Computed values

r2SCAN predicts that the (211) surface of Ag2BiZn2GaTe2O12 [I41/acd] (remark: may be polar) has a surface energy σ of 1.06 J/m^2.
r2SCAN predicts that the SrAc2O4 (301) surface [I-42d] has a surface energy σ of 0.98 J/m^2.